DFT results

When NiAs-type TiSb (P63/mmc) (on the lattice of PtSb) is calculated with GGA-PBE (remark: doubtful), the density of states N(E) averaged over approximately E_F ± 0.2 eV is 0.682 states/eV per atom.
We ran GGA-PBEsol on CTa2 (No. 164) (fixed CV2 cell) and found that its density of states N(E) averaged over approximately E_F ± 0.2 eV is 0.373 states/eV per atom and its Fermi velocity averaged over the Fermi surface is 5.201 10⁵ m/s.
We ran r²SCAN+rVV10 on PdSeTe (No. 156) and found that its density of states N(E) averaged over approximately E_F ± 0.2 eV is 0.413 states/eV per atom and its Fermi velocity averaged over the Fermi surface is 6.166 10⁵ m/s.
When PtIrSi (No. 216) is calculated with GGA-PBEsol, the density of states N(E) averaged over approximately E_F ± 0.2 eV is 0.688 states/eV per atom and the Fermi velocity averaged over the Fermi surface is 3.641 10⁵ m/s.
We ran GGA-PBEsol on TiTaSiGe (No. 25) (ε_[010] = +1%, uniaxial) and found that its density of states N(E) averaged over approximately E_F ± 0.2 eV is 0.495 states/eV per atom, its elastic strain energy is 0.083 meV/atom and its uniaxial stress (tension positive) is 0.388 GPa.
When TiPdGe (No. 189) (-1.5% biaxial strain parallel to (0001), zero out-of-plane strain) is calculated with GGA-PBE, the density of states N(E) averaged over approximately E_F ± 0.2 eV is 0.507 states/eV per atom, the elastic strain energy is 7.859 meV/atom and the average of the two in-plane principal stresses (tension taken as positive) is -5.437 GPa.
We ran MS2 on MgAuGa (No. 189) (+2% equibiaxial strain in (11-20)) and found that its density of states N(E) averaged over approximately E_F ± 0.2 eV is 0.317 states/eV per atom.
When CaNiGeH (No. 129) (-1% equibiaxial strain in (100)) is calculated with DFT-LDA, the density of states N(E) averaged over approximately E_F ± 0.2 eV is 0.360 states/eV per atom.
When Co3Pd3Ni2 (Pmm2) is calculated with DFT-LDA, the density of states N(E) averaged over approximately E_F ± 0.2 eV is 1.231 states/eV per atom, the DOS spin polarization near E_F is -74.49 % and the maximum atom-resolved spin moment is 1.814 Bohr magnetons.
We ran GGA-PBEsol on SrAlGa (P-6m2) and found that its density of states N(E) averaged over approximately E_F ± 0.2 eV is 0.533 states/eV per atom and its Fermi velocity averaged over the Fermi surface is 4.755 10⁵ m/s.
When CoAl (No. 198) (uniaxial ε_[001] = +1%, ε_⊥ = 0) is calculated with GGA-PBE, the density of states N(E) averaged over approximately E_F ± 0.2 eV is 0.805 states/eV per atom, the elastic strain energy is 1.193 meV/atom and the uniaxial stress (tension positive) is 2.911 GPa.
We ran rev-vdW-DF2 on SnC (No. 44) and found that its density of states N(E) averaged over approximately E_F ± 0.2 eV is 0.264 states/eV per atom.
When YPb3 (No. 221) is calculated with GGA-PBE (remark: doubtful), the density of states N(E) averaged over approximately E_F ± 0.2 eV is 0.536 states/eV per atom and the Fermi velocity averaged over the Fermi surface is 6.085 10⁵ m/s.
When PtMgSe2 (No. 12) is calculated with GGA-PBE (remark: doubtful), the density of states N(E) averaged over approximately E_F ± 0.2 eV is 0.055 states/eV per atom.
We ran GGA-PBE on Pt2Pd2GeSi3 (No. 6) and found that its density of states N(E) averaged over approximately E_F ± 0.2 eV is 0.255 states/eV per atom.
We ran GGA-PBEsol on BaTi2SnS6 (No. 123) (fixed PbTi2SnS6 cell) and found that its density of states N(E) averaged over approximately E_F ± 0.2 eV is 0.280 states/eV per atom.